LiVSi2O6 in C2/c, (001) surface, 4.9 Å film by hybrid DFT (HSE06) → electron affinity (EA) 3.89 eV
ordered CdS0.5Se0.5(100) surface in Pmmn, thickness t = 3.9 Å by DFT (r2SCAN) → VBM depth below vacuum 5.54 eV